(Al, Mo) co-doped anatase TiO2 (2 Al_Ti + 1 Mo_Ti in 16 f.u.), minimum-energy configuration among those examined, no residual stress, sp. gr. P-4m2 by r2SCAN+rVV10 (remark: not checked against measurements) -> smallest unit cell dimension 3.759 Å, intermediate unit-cell dimension 3.759 Å, longest lattice parameter 9.499 Å, unit-cell volume per formula unit (V/Z) 33.56 Å³, maximum deviation of the atoms from their ideal crystallographic positions 0.10 Å
a regular Al-O bond near the interface of Al2O3 on As-terminated In0.5Ga0.5As(001), 1.0 Å into the amorphous Al2O3 from interface 1, the upper As-terminated (001) face of In0.5Ga0.5As against Al2O3, total charge 0, reaction: Al-O + NH3 → Al-NH2 + H-O by HISS (remark: one path at one site in one model; the bonds that change differ from those named; an end point may not be fully relaxed; the products have a lower arrangement; not checked against measurements) -> EFS − E(site⁰) − E(NH3, gas) 2.18 eV
the reaction CHCCHCHCO* → CHCHCCH* + CO* on Ir(100) by RPBE//rev-vdW-DF2 -> activation energy (Ea) relative to the adsorbed reactant state 0.34 eV
short-circuited Pt(111)/Hf0.5Zr0.5O2(111)/Pt(111) capacitor with the film in the ferroelectric Pca2_1 phase, 6 cation planes thick, ordered alloy, fcc Pt strained to fit the film, abrupt single-domain model, polarization counted from cubic fluorite, polarized from bottom to top, with one O vacancy just above cation plane 4 from the bottom (by its place in the cubic fluorite), on a site that is threefold in the bulk, one per 45 Å², neutral cell, planes counted from the interface that the polarization points away from by r2SCAN+rVV10 (remark: not checked against measurements; an electrode reconstructed; the defect may be spread over several sites) -> out-of-plane component of the cation–anion relative polar displacement for cation layer 1 -0.17 Å, out-of-plane component of the cation–anion relative polar displacement for cation layer 2 -0.10 Å, out-of-plane component of the cation–anion relative polar displacement for cation layer 3 -0.08 Å, out-of-plane component of the cation–anion relative polar displacement for cation layer 4 0.07 Å, out-of-plane component of the cation–anion relative polar displacement for cation layer 5 0.20 Å, out-of-plane component of the cation–anion relative polar displacement for cation layer 6 0.28 Å
P42/nmc tetragonal HfO2, Y on 12.5% of cation sites, compensating O vacancies on 3.12% of O sites, film constrained in plane to the (001) net of the polar phase, biaxially strained by +2%, own lowest-energy orientation, alloy modeled by one Hf28Y4O62 SQS by GGA-PBEsol (remark: the same calculation in r2SCAN+rVV10 missed its lab check; the tetragonal cell is distorted, and is tetragonal only on average) -> film energy relative to the polar orthorhombic phase (Pca2_1) film -4.0 meV per formula unit
atomic Al adsorbed on Al-terminated Al3Ti(110) precovered with 5.7 Al(CH3) per nm², simulation cell of 1.4 nm² in the surface plane by optB88-vdW//rev-vdW-DF2 (remark: the same calculation in rev-vdW-DF2 missed its lab check on clean surfaces; the layer rearranges into a lower form than its reference; the search may have missed a lower arrangement of the layer) -> E_form relative to bulk Al -0.19 eV, change in adsorption energy relative to the clean surface (positive = weaker binding) -0.19 eV
uncovered amorphous Al2O3 surface, reaction AlCl3* + PMe3(g) → AlCl3(PMe3)* at a top Al atom (originally bonded to 3 O), lateral cell area of 1.11 nm² by RPBE//r2SCAN+rVV10 (remark: not checked against measurements; a state may be metastable; one patch of a glass that a learned potential made) -> reaction energy of ligand uptake -0.21 eV
silicon carbide (F-43m), copper on the silicon sublattice at the Si-core Lomer dislocation, Burgers vector 1/2⟨110⟩, line along ⟨110⟩, glide plane (001), core structure: 5/7 ring, one defect per 12.3 Å of line by r²SCAN (remark: not checked against measurements; the crystal between the cell's cores is strongly sheared) -> ε(+1/0) − E_VBM,bulk at the core 0.51 eV, ε(0/-1) − E_VBM,bulk at the core 0.79 eV, Fermi level above the bulk VBM at which the defect in the bulk changes between charge states +1 and 0 0.08 eV, Fermi level above the bulk VBM at which the defect in the bulk changes between charge states 0 and -1 1.10 eV, Fermi level above the bulk VBM at which the defect in the bulk changes between charge states -1 and -2 1.68 eV